Computed values

Within DFT-PBEsol, Cu substituting for Ti in tetragonal SrTiO3 in I4/mcm (1 in 8) is found to have a substitution energy E_sub of 9.6 eV. Within r2SCAN+SOC, the (110) face of tetragonal Pt₄AuCu in P4/mmm (9.8 Å thick) is found to have a density of states within about 0.2 eV of the Fermi energy of 1.098 states/eV per atom. Within DFT (LDA), TiRuRhIn in F-43m (remark: doubtful: it includes the strain energy of another functional's geometry) is found to have a formation energy per atom of -0.6 eV/atom. hexagonal Ti₄AuInC₂ in P-6m2 was studied in HSE03, where its calculated E_gap equals 0.0 eV. Within DFT (r2SCAN), Zn substituting for Al in Zr2AlSi2 in P-1 (1 in 6) is found to have a lattice parameter along the a axis of 5.235 angstrom, a unit-cell parameter b of 5.324 angstrom, a unit-cell edge length c of 7.236 angstrom, a mean dopant–neighbour distance over the 4 closest atoms of 2.511 angstrom and a per-atom volume change ΔV/V_0 of -0.226 %. Within hybrid DFT (HSE06), a neutral scandium vacancy (VSc) (next to 4 Hf and 8 Zr) in tetragonal Sc₂HfZr₄Ti in P4/mmm (32 atoms/cell) is found to have a density of states within about 0.4 eV of the Fermi energy of 1.129 states/eV per atom. Cu substituting for Zn in MoZn6 in Fm-3m (1 in 24) was studied in optB88-vdW (remark: doubtful: it includes the strain energy of another functional's geometry), where its substitution energy E_sub equals 0.8 eV. Within HSE03, the (100) face of tetragonal Mg₂CdZn₂Te₅ in I-4m2 (8.9 Å thick) (remark: doubtful: it includes the strain energy of another functional's geometry) is found to have a surface energy of 0.3 J m⁻². Within DFT (LDA), neutral copper in an interstitial position (Cuᵢ) in monoclinic Y₃Sc₅N₈ in C2/m (relative to the pure elements, supercell of 32 atoms) (remark: doubtful: it includes the strain energy of another functional's geometry) is found to have a ΔE_f of 3.4 eV. A vanadium dopant on a molybdenum site in hexagonal MoAl₅ in P6₃22 (site fraction 1/6) was studied in rVV10 (remark: doubtful: it includes the strain energy of another functional's geometry), where its substitution energy E_sub equals 0.4 eV. Within DFT-PBEsol, a (010) film of WIrCo2 (about 9 Å thick ({10-10} on the underlying hexagonal axes), with Rh for the outermost Ir) is found to have a density of states within about 0.2 eV of the Fermi energy of 1.121 states/eV per atom, an electron spin polarization in an energy window around E_F of -2.86 % and a maximum spin magnetic moment on a single atom of 0.605 μB. The (100) face of tetragonal Sn₄GeTe₅ in I4 (14.7 Å thick) was studied in DFT (r2SCAN), where its CBM depth below vacuum equals 3.7 eV. A neutral H interstitial in UNiAs2 in P4/nmm (32-atom cell) was studied in DFT-PBEsol, where its density of states within about 0.4 eV of the Fermi energy equals 1.466 states/eV per atom, its electron spin polarization in an energy window around E_F equals 2.31 %, its cell spin magnetic moment equals 0.455 μB and its maximum spin magnetic moment on a single atom equals 1.504 μB. Within HSEsol, a potassium dopant on a hafnium site (KHf) in tetragonal Hf₂Ge in I4/mcm (site fraction 1/16) is found to have a density of states within about 0.4 eV of the Fermi energy of 0.469 states/eV per atom. Within PET-OMat-S (machine-learned potential), BaMo2O6 in P-31m is found to have a mean atomic volume of 16 Å³ per atom. An atomically thin sheet of monoclinic TlNbOBr₄ in C2 (2-layer stack) was studied in SCAN+rVV10, where its calculated E_g (direct) equals 1.766 eV. The (001) surface of NbRuP in Pnma (7.1 Å film) was studied in HSEsol, where its vacuum work function equals 4.1 eV. The (110) face of tetragonal GaGe₂Sb in I-42d (10.4 Å thick) was studied in DFT (r2SCAN), where its avg. NN distance r_NN equals 2.511 angstrom, its film thickness (nucleus to nucleus) equals 9.181 angstrom and its shortest interatomic contact equals 2.438 angstrom. Within DFT (r2SCAN), monoclinic AgCu₃Ni₂Sn₂ in C2/m is found to have a density of states within about 0.4 eV of the Fermi energy of 0.351 states/eV per atom. A platinum dopant on a gold site (PtAu) (site 3 of 3) in orthorhombic Ba₂AgAu₄Sb₃ in C222 (site fraction 1/12) was studied in DFT (r2SCAN), where its substitution energy E_sub equals -0.5 eV. Ag substituting for Hg (site 2 of 3) in Hg3Zn2Se5 in Cm (1 in 9) was studied in r2SCAN+D3(BJ)-ATM (remark: doubtful: the moment doesn't fit the electron count, so bands are partly filled on this k-mesh), where its cell spin magnetic moment equals 0.556 μB and its maximum spin magnetic moment on a single atom equals 0.073 μB. Within DFT (r2SCAN), orthorhombic SrPdInGa₃ in Cmcm is found to have a bulk modulus of 60 GPa. Within DFT-PBEsol, In substituting for Nb in NbCo2 in Fd-3m (1 in 8) (remark: doubtful) is found to have a cell spin magnetic moment of 3.368 μB. Within LDA (VWN), tetragonal Ru₂Ni₂Cu in I4/mmm is found to have a calculated E_gap of 0.0 eV.